Simulation summary

When Mg-site Pb in MgTi2Sn (P4/mmm) (1 out of 8) is calculated with vdW-DF2, the electronic density of states near the Fermi level (within about 0.4 eV) is 0.996 states/eV per atom.

When Bi-site Mg in anti-ThCr2Si2-type La2BiO2 (20% Mg substitution) is calculated with rev-vdW-DF2, the electronic density of states near the Fermi level (within about 0.4 eV) is 0.229 states/eV per atom.

We ran HSE06 on O-site S (1-fold site) in a sheet of zirconium tungstate (ZrW2O8) (1 out of 24) (remark: doubtful) and found that its ionization energy is 8.70 eV.

When a sheet of BiInSb2Te6 is calculated with LDA (remark: doubtful), the ionization energy is 5.28 eV.